rev-vdW-DF2 gives adsorbed MoO(NH2)Cl4 on β-phase Mo2N(001) with a mixed Mo–N termination (remark: some starts fell apart, so it may be short-lived) a net charge of the adsorbed species by Bader analysis of -2.24 e, a ΔΦ (after minus before adsorption) at one adsorbate per 1.08 nm² of 1.11 eV and a highest adsorbate normal-mode frequency (harmonic approximation) of 3391 cm⁻¹.